According to GGA-PBEsol, tetragonal LaRhSn3 (space group I4mm, tetragonal) has an E_f of -0.70 eV/atom. According to RPA@r²SCAN, rhombohedral TlAlPAs (space group R3m, rhombohedral) has an E_f of -0.24 eV/atom. At the AM05 level, HfAuAg (space group I4mm) shows an E_f of -0.35 eV/atom. According to WC, cubic NaMgSb (space group F-43m, cubic) has an E_f of -0.45 eV/atom. According to PET-MAD-S 1.6 (machine-learned potential), tetragonal Mg2LaPtGa (space group I4mm, tetragonal) has an E_f of -0.76 eV/atom. At the LDA level, orthorhombic HfV2AlIn3 (space group Fmm2, orthorhombic) (remark: doubtful: it includes the strain energy of another functional's geometry) shows an E_f of 0.01 eV/atom. At the PET-MAD-S 1.6 (machine-learned potential) level, cubic YRhTe (space group F-43m, cubic) shows an E_f of -1.23 eV/atom. At the PBEsol+D3(BJ) level, rhombohedral ordered K1.5Li1.5P (space group R-3m, rhombohedral) shows an E_f of -0.46 eV/atom. According to LDA, monoclinic MgSbSe2I (space group C2/m, monoclinic) has an E_f of -0.82 eV/atom. According to OFR2, cubic RuPdGaAl (space group F-43m, cubic) has an E_f of -0.60 eV/atom. According to r²SCAN+rVV10, β-V2N (space group P-31m) (remark: doubtful: it includes the strain energy of another functional's geometry) has an E_f of -1.16 eV/atom. As measured, it has a formation enthalpy of -264.5 kJ/mol (298 K). According to GGA-PBEsol, hexagonal Y2AgAuTe (space group P-6m2, hexagonal) has an E_f of -0.79 eV/atom.